Calculated properties

gaseous Mo(cyclo[NSiH2NHSiH2])(N(CH3)2)3 by PW6B95-D3(BJ)//ωB97X-D3(BJ) → energy of the triplet relative to the singlet 33.1 kJ/mol
gaseous RuO(HCOO)F3 by PBE0-D3(BJ)//ωB97X-D3(BJ) → energy of the triplet relative to the singlet 23.1 kJ/mol